Calculated properties

When Rb3TeO3F3 in R3 is calculated with r²SCAN, the EFG Vzz (F) is 13.4 ×10²¹ V/m² and the F quadrupolar asymmetry parameter ηQ is 0.02.